1. ZnK2GeO4 (Pca2_1, orthorhombic): r2SCAN modulus of elasticity in shear 27 GPa, elastic modulus 71 GPa
2. CuHgTeBr (Pmma): r2SCAN modulus of elasticity in shear 10 GPa, elastic modulus 27 GPa
3. SnLa3C (Pm-3m, cubic): r2SCAN+rVV10 modulus of elasticity in shear 45 GPa, elastic modulus 110 GPa
4. H2SiCO (Pnma): r2SCAN+rVV10 modulus of elasticity in shear 27 GPa, elastic modulus 61 GPa